First-principles data

RPBE predicts that HBr on bare C54-phase TiSi2(001) (coverage 0.64 per nm², reacted: split into Br (on Ti) and H (on Si and Ti), 1 Br-H bond opened) (remark: not checked against measurements; the thin slab distorts; the surface is metastable, as it has a lower form; other products may be lower) has an energy change on reactive adsorption of the gas-phase molecule (negative if exothermic) of -1.84 eV.
RPBE on r2SCAN+rVV10 geometries predicts that the short-circuited Pt/BaTiO3/Pt heterostructure (tetragonal P4mm film, all layers (001)-oriented) (13 cation planes thick, ending in TiO2, fcc Pt strained to fit the film, abrupt single-domain model) (remark: not checked against measurements; carriers spilled into the film in r2SCAN+rVV10, so barriers and fields reflect a pinned band edge, not the interface) has an out-of-plane electric field E_film (negative if opposed to the polarization P) of -2.0 MV/cm.
HSE06 on r2SCAN geometries predicts that a Zn atom (bonded to 5 O at 1.98 to 2.43 Å) in amorphous InGaZnO4 (cooled at 270 K/ps) (defect-free, quenched sample 8) (remark: such values missed their lab check; a learned potential made the glass) has a ⁶⁷Zn C_Q of 21.4 MHz.
transition-state theory on r2SCAN+rVV10 predicts that the reaction [C6H15O3Si]* + RuCp2 → C5H5* + [C6H15O3Si]Ru(C5H5)* (RuCp2 = bis(cyclopentadienyl)ruthenium) at a full inhibitor layer of trimethoxy(propyl)silane (bound by Si(nPr)(OMe)3 → SiC6H15O3* + ½ H2; 1.9 per nm²) on clean (0001) facet of Ru (1.57 nm² supercell, gas pressure 10 Pa) (remark: not checked against measurements; a structure isn't fully relaxed; from a constrained structure, not a true saddle; the final products' energy is unknown; with estimated vibrations) has a log10 of the net turnover frequency in s⁻¹ at 150 °C, neglecting competing reactions of -45.6, a log10 of the net turnover frequency in s⁻¹ at 250 °C, neglecting competing reactions of -37.0 and a log10 of the net turnover frequency in s⁻¹ at 350 °C, neglecting competing reactions of -31.0.
PBE0-D3(BJ)//ωB97X-D3(BJ) gives the gas-phase ligand exchange TiCpCl3 + Si2H6 → TiHCpCl2 + SiH3SiH2Cl (remark: not checked against measurements) a ΔH‡ (298 K, singlet path, vs. separated reactants) of 93.1 kJ mol⁻¹.
r2SCAN meta-GGA gives the recoil ejection of SiF from the surface of Si(111):Cl (1 Cl per top Si) after Cl → F exchange at 7.8 sites/nm² (outward momentum normal to the surface imparted to the entire SiF moiety, attached via 3 Si–Si bonds with its Si lying 1.61 Å beneath the topmost atom, 1.15 nm² simulation cell, 0 K) (remark: Bader's method divides the host's own bonds unreliably) a pre-recoil Bader charge QB of the Si that receives the kick of 0.78 e and a pre-recoil average Bader net charge of the silicon atoms bonded to it of 0.06 e.
rev-vdW-DF2 gives SiH2(NEt2)2 adsorbed on bare Ir(111) (coverage 0.63 per nm², reacted: split into SiC8H20N2 (on Ir) and 2 × H (on Ir), 2 Si-H bonds opened) (remark: the same calculation in r2SCAN+rVV10 missed its lab check; other products may be lower) an energy change on reactive adsorption of the gas-phase molecule (negative if exothermic) of -3.95 eV.
r2SCAN meta-GGA gives Cu in an interstitial position (Cu_i) in IrO2 (P42/mnm) (remark: a structure wasn't relaxed in its final electronic state) a net Bader charge of copper of 0.90 e, a Cu magnetic moment of 0.0 μ_B, a relaxation volume ΔV_rel of 9.6 Å³, a d_min(Cu-O) of 1.96 angstrom and a d_min(Cu-Ir) of 2.49 angstrom.
optB88-vdW//rev-vdW-DF2 gives CH3NCH2(ads) → CH2NCH2(ads) + H(ads) on TiN(100) with mixed N/Ti termination (remark: the same calculation in rev-vdW-DF2 missed its lab check) an activation energy from the adsorbed reactant of 0.89 eV and an ETS − E(gas-phase reactant) of -0.24 eV.
r2SCAN meta-GGA predicts that InP (F-43m) with Si on 3.12% of the In sites (6.1×10²⁰ cm⁻³) (periodic array of neutral dopants, at the undoped r2SCAN+rVV10 lattice, no spin-orbit coupling) (remark: not checked against measurements; the sampled k-points may miss some valleys) has an EF relative to the CB edge (undoped host, equal number of excess electrons, jellium countercharge) of 0.919 eV.
transition-state theory on rev-vdW-DF2//r2SCAN+rVV10 predicts that the reaction N-H* + MoO2Cl2 → N-MoO2Cl* + HCl at a full inhibitor layer of CF3C2H4SH (bound by CF3C2H4SH + NH2* → C3H4SF3* + NH3; 3.4 per nm²), less one molecule per cell, on amorphous Si3N4, surface groups: 4.3 NH2/nm² + 4.3 NH/nm² (1.16 nm² supercell, gas pressure 10 Pa) (remark: not checked against measurements; a lower path may exist; its edge-sharing tetrahedra may be unusually reactive; one patch of a glass that a learned potential made; the reference layer relaxed to a lower form; the slab has a lower form; with estimated vibrations) has an Arrhenius activation energy of the surface reaction starting from the adsorbed state at 400 °C of 0.97 eV, a log10(k/s⁻¹) from the adsorbed state at 400 °C of 6.0, a log10 of the backward rate constant (s⁻¹) at 400 °C of 11.6 and a log10 of the reaction probability per surface collision at 400 °C of -7.2.
r2SCAN+rVV10 gives one CH4 molecule in organosilica glass (SiCOH) with Si:CH3 = 3:1 (model composition Si30C10O55H30) (diffusion bottleneck in a single cell, its center 1.69 Å from the closest atom of the guest-free glass, closest contact d(H···H) = 1.99 Å) (remark: not checked against measurements; the glass is a bond-switching model; a lower path may be missing) an Ea for permeation (highest transition state on the easiest route through the glass vs. the free gas) of 0.51 eV, an energy barrier for diffusion along the easiest path through the glass (highest point minus lowest-energy site) of 0.83 eV and a change in the permeation barrier due to zero-point motion of 0.09 eV.
ωB97M-V/SMD//B3LYP-D4 with no outer waters predicts that [TaOF3(OH)(H2O)]⁻(aq) (distorted octahedral, S = 0) has an intrinsic atomic orbital partial charge on tantalum of 2.00 e, an average IAO charge per F ligand of -0.60 e, a partial charge on the hydroxide ligand from intrinsic atomic orbital analysis of -0.48 e, a net charge of the inner-sphere water molecule in the intrinsic atomic orbital basis of 0.12 e, an IAO partial charge on the oxo oxygen of -0.84 e and a net atomic charge of the most positive H from IAO population analysis of 0.432 e.
r2SCAN+rVV10 gives a 5-layer stack of WS2 in AbA BcB AbA BcB CaC stacking (sites lettered from the bottom, anions in capitals) a vdW gap d_vdW between layers 1 and 2 from the bottom (atomic plane to atomic plane) of 3.129 angstrom, a vdW gap d_vdW between layers 2 and 3 from the bottom (atomic plane to atomic plane) of 3.120 angstrom, a vdW gap d_vdW between layers 3 and 4 from the bottom (atomic plane to atomic plane) of 3.120 angstrom and a vdW gap d_vdW between layers 4 and 5 from the bottom (atomic plane to atomic plane) of 3.128 angstrom.
ωB97M-V//ωB97X-D3(BJ) predicts that H + GeCl2 → HCl + GeCl (abstraction, gas phase) (remark: this method missed its lab check on activation energies) has an activation enthalpy at 298 K relative to the separated reactants on the doublet surface of -9.3 kJ mol⁻¹.
RPBE//rev-vdW-DF2 predicts that SiH2Cl adsorbed on Si-terminated ZrSi2(021) (axes c < a < b) (remark: the same calculation in rev-vdW-DF2 missed its lab check) has an E_f [SiH4(g)/HCl(g)/H2(g) reference] of -1.25 eV.